DFT results

compound, system, method, remark, "energy of the reaction end point, taking the isolated charge-neutral passivated site plus H2S(g) as zero [eV]"
"silicon dangling bond with two Si neighbors and one O neighbor, near the interface of a HfO2/SiO2 bilayer on Si(001)", "0.5 Å into the Si from interface 4, the lower (001) face of Si against SiO2, total charge 0, reaction: Si-H + H2S → Si-SH + H2", r2SCAN, one path at one site in one model; the products have a lower arrangement; not checked against measurements, 0.02